Computed values

Q: What does r2SCAN+rVV10 give for the removal of one surface atom as In(g) on clean InP(110) (periodic surface cell, 1.47 nm² in area) (remark: not checked against measurements; an upper bound)?
A: The energy required for removal at the least strongly held site found, any ligands being taken from the surface is 5.54 eV.

Task: estimate the scalar-relativistic ωB97M-V result for a free pair of neutral lutetium and bismuth atoms (lowest-lying state found, measured from the free-atom dissociation limit) (remark: not checked against measurements; lacks spin-orbit coupling, which matters here).
Answer: two-body interaction energy at 1.2 Å separation 146.1 eV, two-body interaction energy at 1.3 Å separation 97.79 eV, two-body interaction energy at 1.4 Å separation 65.50 eV, two-body interaction energy at 1.5 Å separation 43.81 eV, two-body interaction energy at 1.6 Å separation 29.22 eV and two-body interaction energy at 1.8 Å separation 12.51 eV

Task: estimate the scalar-relativistic r2SCAN result for an isolated pair of neutral Si and La atoms (lowest electronic state found, spin-unrestricted).
Answer: ⟨S²⟩ at 1.2 Å 0.75, ⟨S²⟩ at 1.3 Å 0.75, ⟨S²⟩ at 1.4 Å 0.75, ⟨S²⟩ at 1.5 Å 0.75, ⟨S²⟩ at 1.6 Å 0.75 and ⟨S²⟩ at 1.8 Å 0.75

Task: estimate the transition-state theory on r2SCAN+rVV10 result for H2 adsorbed on a full inhibitor layer of hexamethyldisilazane (bound by SiMe3(NHSiMe3) + H* → SiC3H9* + SiC3H11N; 2.8 per nm²) on amorphous SiO<sub>2</sub> surface with an OH density of 4.1 nm⁻² (1.45 nm² of surface per supercell) (remark: this method missed its lab check on layers' densities and losses; one patch of a glass that a learned potential made; the slab has a lower form).
Answer: log10 of the pre-exponential factor for molecular desorption in s⁻¹ at 250 °C 11.2, log10 of the rate coefficient for molecular desorption in s⁻¹ at 150 °C 12.0, log10 of the rate coefficient for molecular desorption in s⁻¹ at 250 °C 11.9, log10 of the rate coefficient for molecular desorption in s⁻¹ at 350 °C 11.8 and log10 of the rate coefficient for molecular desorption in s⁻¹ at 450 °C 11.7

Task: estimate the DD-RSH-CAM result for boron replacing tellurium (B<sub>Te</sub>) in alpha-molybdenum ditelluride.
Answer: FWHM at 300 K of the luminescence from electron capture by a centre of charge 0 0.21 eV

Q: What does PBEsol + Boltzmann transport with a constant mean free path give for ScRu<sub>2</sub> in P6<sub>3</sub>/mmc (crystal structure from r2SCAN) (remark: the same calculation in r2SCAN missed its lab check; a component's sign depends on the scattering that is assumed; so anisotropic that a polycrystal's value can lie far from the mean)?
A: The ordinary low-field Hall coefficient R<sub>H</sub> for B ∥ a at 295 K (negative for electrons) is 2.01 ×10⁻¹⁰ m³/C, the ordinary part of the weak-field Hall coefficient at 295 K for H//c (R<sub>H</sub> < 0 if electron-like) is -1.27 ×10⁻¹⁰ m³/C and the direction-averaged ordinary low-field Hall coefficient R<sub>H</sub> at 295 K (negative for electrons) is 0.915 ×10⁻¹⁰ m³/C.

Q: What does optB88-vdW//r2SCAN+rVV10 give for the reaction N-H* + Ru(EtCp)(NC4H4) → N-Ru(NC4H4)* + EtCpH (Ru(EtCp)(NC4H4) = (ethylcyclopentadienyl)(pyrrolyl)ruthenium) on AlN(0001) with three NH<sub>2</sub> and one NH<sub>3</sub> per four surface Al atoms (1.00 nm² of surface per supercell) (remark: not checked against measurements; the polar slab has an unscreened field)?
A: The reaction energy to the adsorbed products, relative to the separated reactants is -0.49 eV.

Q: What does r2SCAN-D4//ωB97X-D3(BJ) give for gas-phase dissociative attachment (e + Au(N<sub>2</sub>) → N<sub>2</sub> + Au⁻) (remark: not checked against measurements)?
A: The thermodynamic threshold energy at 0 K is -2.22 eV.

Task: estimate the PBEsol + dilute-defect thermodynamics result for PtAl<sub>2</sub> (platinum dialuminide) in Fm-3m (0.2 atomic percent excess aluminum) (remark: the same calculation in r2SCAN missed its lab check on diffusion in compounds; a lower path may exist).
Answer: sum of effective vacancy formation energy and migration energy for diffusion via Pt vacancies at 300 °C 3.58 eV, Arrhenius activation energy of Al antisite-vacancy pair diffusion at 300 °C, including defect formation and migration 3.14 eV and Arrhenius activation energy of Pt antisite-vacancy pair diffusion at 300 °C, including defect formation and migration 7.10 eV

Q: What does r2SCAN+rVV10 with PBEsol's Born charges and ε∞ give for rutile-type TiO<sub>2</sub> with 2 substitutional Al on the Ti sublattice and 1 vacancy on the O sublattice per 8-formula-unit cell (lowest arrangement found, (101) film at 0% biaxial strain, space group Cm, the ideal rutile cell's axes, single domain at 0 K and fixed strain) (remark: this method missed its lab check; undoped rutile TiO2 comes out much too soft)?
A: The minimum principal static relative permittivity is 28.0, the intermediate principal component of the diagonalized static dielectric tensor is 30.2 and the max. principal static k-value is 67.8.

Q: What does DFT-PBEsol give for Rh_6 cluster on the clean ZrN(100) surface (no reaction with the surface) (remark: the same calculation in r2SCAN+rVV10 missed its lab check)?
A: The energy of the heaped or upright form less the flat-lying form is -0.68 eV.

Task: estimate the transition-state theory on optB88-vdW//r2SCAN+rVV10 (no better than guessing on published processes) result for the initial uptake of tricarbonyl(trimethylenemethane)ruthenium after the inhibitor (dimethylamino)trimethylsilane (100 Pa; a layer with a one-molecule gap in each cell wherever it stays) on bare Ru(0001) versus amorphous InGaZnO4 with 6.9 OH per nm² (precursor at 10 Pa) (remark: r2SCAN+rVV10 missed its lab check on sticking probabilities; first steps on ideal surfaces, not a film's selectivity; one patch of a glass that a learned potential made; the limits are for a further step that takes 1 s or no time; the slab has a lower form; this approach missed its lab check on selectivity; uptake on InGaZnO4 is rough; uptake on Ru(0001) may be too high).
Answer: log10 uptake-rate ratio, Ru(0001) over InGaZnO<sub>4</sub>, at 150 °C (lower bound) 19.8, log10 uptake-rate ratio, Ru(0001) over InGaZnO<sub>4</sub>, at 250 °C (lower bound) 16.9, log10 uptake-rate ratio, Ru(0001) over InGaZnO<sub>4</sub>, at 350 °C (lower bound) 14.9, upper estimate of log10 of the uptake rate on Ru(0001) relative to InGaZnO<sub>4</sub> at 150 °C 25.2, upper estimate of log10 of the uptake rate on Ru(0001) relative to InGaZnO<sub>4</sub> at 250 °C 21.2 and upper estimate of log10 of the uptake rate on Ru(0001) relative to InGaZnO<sub>4</sub> at 350 °C 18.5